r2SCAN on HSE06 geometries run on monoclinic hafnium oxide (space group P2_1/c), substitutional Lu impurity at the Hf site paired with a substitutional Ta impurity at the Hf site (Lu_Hf–Ta_Hf), charge -1, spin 1/2, about C1 symmetry, nucleus: O with 3 Hf at 2.11 to 2.27 Å and 1 Ta at 2.20 Å, 2.2 Å from the atom with the most spin finished: net spin on the atom (in its Voronoi cell) = 0.040 electrons